DFT results

r²SCAN predicts that Sr$_4$YN$_3$ [R$\bar{3}$m, #166] has a D$_{calc}$ of 4.01 g/cm³, an energy relative to the most stable decomposition products of 52 meV/atom, a cohesive energy of 4.16 eV/atom and a density of states at the Fermi level of 0.20 per eV per atom.
r²SCAN predicts that NaY$_2$InS$_4$ [R$\bar{3}$m, #166] has a D$_{calc}$ of 3.81 g/cm³, an energy relative to the most stable decomposition products of 29 meV/atom and a cohesive energy of 4.83 eV/atom.
r²SCAN gives Cu2BeSiS4 [I-42m] a D$_{calc}$ of 3.66 g/cm³ and a cohesive energy of 4.21 eV/atom.
r²SCAN predicts that Ca$_6$Ti$_3$Ta$_5$N$_{14}$ [R$\bar{3}$m, #166] has a D$_{calc}$ of 7.62 g/cm³, an energy relative to the most stable decomposition products of 38 meV/atom, a cohesive energy of 6.29 eV/atom and a density of states at the Fermi level of 0.30 per eV per atom.
r²SCAN gives NaMn$_2$Te$_3$ [C2/m, #12] a D$_{calc}$ of 4.48 g/cm³, an energy relative to the most stable decomposition products of 60 meV/atom and a cohesive energy of 3.04 eV/atom.
r²SCAN gives BaLaC4 [I41/amd] a D$_{calc}$ of 4.57 g/cm³, an energy relative to the most stable decomposition products of 83 meV/atom, a cohesive energy of 6.22 eV/atom and a density of states at the Fermi level of 0.19 per eV per atom.
r2SCAN+rVV10 predicts that Nb$_6$SnTe [Pm$\bar{3}$, #200] has a D$_{calc}$ of 9.13 g/cm³, an energy relative to the most stable decomposition products of -33 meV/atom, a cohesive energy of 6.13 eV/atom and a density of states at the Fermi level of 0.33 per eV per atom.
r²SCAN predicts that ZrH$_2$S [R3m, #160] (non-spin-polarized) has a D$_{calc}$ of 4.59 g/cm³ and a cohesive energy of 4.35 eV/atom.
r²SCAN predicts that MgZnTi$_2$O$_6$ [R3, #146] has a D$_{calc}$ of 4.55 g/cm³, an energy relative to the most stable decomposition products of 4 meV/atom and a cohesive energy of 5.91 eV/atom.
r2SCAN+rVV10 gives Hg$_2$GeSe$_4$ [I$\bar{4}$2m, #121] a D$_{calc}$ of 6.73 g/cm³, an energy relative to the most stable decomposition products of 20 meV/atom and a cohesive energy of 2.59 eV/atom. Experiment gives Hg2GeSe4 (low-temperature tetragonal, I-4) a density of 7.223 g/cm³ (298 K, calculated from lattice parameters, X-ray).
r²SCAN gives UCo [I2$_1$3, #199] a D$_{calc}$ of 16.10 g/cm³, an energy relative to the most stable decomposition products of -66 meV/atom, a cohesive energy of 5.22 eV/atom and a density of states at the Fermi level of 0.84 per eV per atom. Experimentally, it has a density of 15.37 g/cm³ (body-centered cubic).
r²SCAN gives L12 CoNi3 [Pm-3m] a D$_{calc}$ of 9.16 g/cm³, an energy relative to the most stable decomposition products of 29 meV/atom, a cohesive energy of 4.66 eV/atom and a density of states at the Fermi level of 1.27 per eV per atom.
r²SCAN gives Ba$_3$Nb$_4$O$_{12}$ [Im$\bar{3}$m, #229] a D$_{calc}$ of 6.09 g/cm³, an energy relative to the most stable decomposition products of 11 meV/atom, a cohesive energy of 6.58 eV/atom and a density of states at the Fermi level of 0.20 per eV per atom.
r2SCAN+rVV10 gives NaInSb$_4$ [C2/c, #15] a D$_{calc}$ of 5.25 g/cm³ and a cohesive energy of 2.67 eV/atom.
r²SCAN predicts that Ti$_5$Ge$_2$N$_8$ [R$\bar{3}$m, #166] has a D$_{calc}$ of 5.29 g/cm³, an energy relative to the most stable decomposition products of 40 meV/atom, a cohesive energy of 5.96 eV/atom and a density of states at the Fermi level of 0.32 per eV per atom.
optB86b-vdW gives CsPrCuTe$_3$ [Cmcm, #63] a D$_{calc}$ of 5.58 g/cm³, an energy relative to the most stable decomposition products of 71 meV/atom and a density of states at the Fermi level of 0.67 per eV per atom.